- OH-terminated a-MoO₃ (4.1 OH/nm²) as a model for molybdenum native oxide, reaction O-H* + Ru(EtCp)2 → O-Ru(EtCp)* + EtCpH (Ru(EtCp)2 = bis(ethylcyclopentadienyl)ruthenium) at a full inhibitor layer of (dimethylamino)trimethylsilane (bound by SiMe3(NMe2) + H* → SiC3H9* + C2H7N; 2.7 per nm²), less one molecule per cell,, 10 Pa gas pressure, 1.46 nm² cell: transition-state theory on rev-vdW-DF2//r2SCAN+rVV10 (remark: not checked against measurements; a lower path may exist; from a constrained structure, not a true saddle; one patch of a glass that a learned potential made; with estimated vibrations) log10 of the net turnover frequency in s⁻¹ at 150 °C, neglecting competing reactions -18.1, log10 of the net turnover frequency in s⁻¹ at 250 °C, neglecting competing reactions -14.9, log10 of the net turnover frequency in s⁻¹ at 350 °C, neglecting competing reactions -12.7
- non-crystalline SiO₂ with 4.1 surface OH groups per square nanometer, reaction [C7H5O2]* + Ru(tmm)(CO)3 → [C7H5O2]Ru(tmm)(CO)2* + CO (Ru(tmm)(CO)3 = tricarbonyl(trimethylenemethane)ruthenium) at a full inhibitor layer of benzoic acid (bound by PhCOOH + OH* → C7H5O2* + H2O; 3.4 per nm²), less one molecule per cell,, 1.45 nm² supercell: ωB97M-V//r2SCAN+rVV10 (remark: not checked against measurements; an unconfirmed saddle; one patch of a glass that a learned potential made; the slab has a lower form) E_TS − E(separated reactants) 0.83 eV, activation barrier from the adsorbed state 1.72 eV